First-principles data

Q: What does PBEsol0 give for trigonal InBNP (P3m1, #156) (under 2.5 GPa pressure)?
A: The computed band gap is 1.5 eV.